DFT-PBE predicts that Hf3Si3N8 [#166] (at the lattice parameters of Ge3Si3N8) has a near-Fermi-level density of states (DOS, window half-width ≈ 0.4 eV) of 0.054 states/eV per atom.
DFT-r2SCAN predicts that TaGaLiP3 [#40] has a near-Fermi-level density of states (DOS, window half-width ≈ 0.4 eV) of 0.315 states/eV per atom.
GFN1-xTB (tight binding) gives W3VS8 [Pmm2] (+1.2% shear strain between [001] and [100]) a near-Fermi-level density of states (DOS, window half-width ≈ 0.4 eV) of 0.382 states/eV per atom, an elastic strain energy of 0.487 meV/atom and a shearing stress (τ) of 0.790 GPa.
RPBE predicts that Co8GeSi3 [#6] has a near-Fermi-level density of states (DOS, window half-width ≈ 0.4 eV) of 0.956 states/eV per atom, a near-EF spin polarization of -6.93 % and a largest on-site spin moment of 0.411 μ_B.
DFT-r2SCAN predicts that CuSnCdO3 [#25] has a near-Fermi-level density of states (DOS, window half-width ≈ 0.4 eV) of 0.188 states/eV per atom.
DFT-PBE predicts that NbTaC2 [#187] (P-6m2 atomic arrangement with 62% mixed pairs) has a near-Fermi-level density of states (DOS, window half-width ≈ 0.4 eV) of 0.761 states/eV per atom and an energy difference ΔE with respect to the P-6m2 arrangement having 25% dissimilar-atom pairs of -0.399 meV/atom.
DFT-PBE gives Ti3VO8 [P-4m2] (+1.5% uniaxial strain along [001]) (remark: doubtful: the average over energy may be far from the value at the Fermi level itself, and can even change the other way) a near-Fermi-level density of states (DOS, window half-width ≈ 0.4 eV) of 0.242 states/eV per atom and a near-EF spin polarization of 88.98 %.
DFT-PBE gives Fe3Li2TeO8 [#186] ((0001) biaxial strain, ε = +1.5%) a near-Fermi-level density of states (DOS, window half-width ≈ 0.4 eV) of 0.487 states/eV per atom, a near-EF spin polarization of -40.55 %, a largest on-site spin moment of 3.844 μ_B, an elastic strain energy of 2.201 meV/atom and a mean biaxial stress (tension positive) of 2.747 GPa.
DFT (LDA) predicts that SnGeTe4 [#36] (+1.5% (010) biaxial strain, out-of-plane dimension fixed) has a near-Fermi-level density of states (DOS, window half-width ≈ 0.4 eV) of 0.426 states/eV per atom.
DFT (LDA) predicts that CdO [#152] (at the lattice parameters of HgO) (remark: doubtful) has a near-Fermi-level density of states (DOS, window half-width ≈ 0.4 eV) of 0.057 states/eV per atom.
DFT-PBEsol predicts that V3AlC2 [P63/mmc] (on the lattice of Mo3AlC2) has a near-Fermi-level density of states (DOS, window half-width ≈ 0.4 eV) of 0.705 states/eV per atom.
DFT-PBEsol gives Nb4RuAlC2 [P-3m1] (+2.25% shear strain between [0001] and [11-20]) a near-Fermi-level density of states (DOS, window half-width ≈ 0.4 eV) of 0.499 states/eV per atom.